rhombohedral Cr3GaMn2S8 (space group R-3m, rhombohedral) by BLYP => computed gap between filled and empty levels 0.000 eV
monoclinic Al2As4In5Sb3 (space group Cm, monoclinic), gallium on the aluminum site (next to 3 As and 1 Sb), 1 of 6 replaced by SOGGA11 => computed gap between filled and empty levels 0.000 eV
PdSnS4 (space group C2/m), Br substituting for S (next to 1 Pd and 2 Sn), 1 in 36 by sX-LDA => computed gap between filled and empty levels 0.741 eV, net spin moment of the cell 1 μB, largest spin moment on one atom 0.371 μB
rhombohedral O6ScY3 (space group R-3, rhombohedral), vanadium on the yttrium site, 1 of 12 replaced by r2SCAN meta-GGA => computed gap between filled and empty levels 1.472 eV
monoclinic Al4AsGa2Sb5 (space group C2, monoclinic), neutral antimony-site vacancy (site 1 of 5), 36 atoms per supercell by r2SCAN+D3(BJ)-ATM (remark: doubtful: the moment doesn't fit the electron count, so bands are partly filled on this k-mesh) => computed gap between filled and empty levels 0.000 eV
scheelite-type barium molybdate(VI) (space group I4_1/a, tetragonal), rhodium on the molybdenum site, 1 of 4 replaced by HSE06 hybrid DFT => computed gap between filled and empty levels 1.600 eV, net spin moment of the cell 1 μB, largest spin moment on one atom 0.403 μB
rhombohedral ordered AlP0.125As0.375Sb0.5 (space group R3m, rhombohedral), tin on the antimony site (site 1 of 4), Sn doping level: 25% by B3PW91 => computed gap between filled and empty levels 0.000 eV
TiPdSi (space group Pnma), Mg substituting for Ti, 1 in 8 by SCAN+rVV10 => computed gap between filled and empty levels 0.000 eV